Calculated properties

At the TM level, intermetallic HfFeIrTl (space group F-43m) shows a calculated energy band gap of 0.00 eV. At the HSE06 hybrid DFT level, ScInGaN3 (scandium indium gallium nitride) (space group P3m1) (uniaxial strain ∥ [0001]: +1.5%, transverse dimensions constant) shows a calculated energy band gap of 2.68 eV. According to HISS, intermetallic WPt2 (space group Cmcm) has a calculated energy band gap of 0.00 eV. According to r2SCAN+D3(BJ), Y4SeS3Cl4 (space group Fmm2) has a calculated energy band gap of 3.15 eV. At the DFT-LDA level, Ge3BiGaTe6 (space group R3m) shows a calculated energy band gap of 0.00 eV. At the mBEEF level, TiTe2S (space group P21/m) shows a calculated energy band gap of 0.00 eV. At the DFT (PBEsol) level, intermetallic TiMo3 (space group Fm-3m) shows a calculated energy band gap of 0.00 eV. According to HSE06 hybrid DFT, GaAlN2 (gallium aluminum nitride) (space group Pmmn) (-3% (100) biaxial strain, out-of-plane dimension fixed) has a calculated energy band gap of 3.93 eV.